Pd at the Σ7 (321)[-111] symmetric tilt grain boundary in bcc Mo, substituting for Mo 2.3 Å from the boundary plane, one solute atom per 0.93 nm² / r²SCAN (remark: this method missed its lab check) / segregation energy from a substitutional site in bulk Mo (negative if bound) -0.40 eV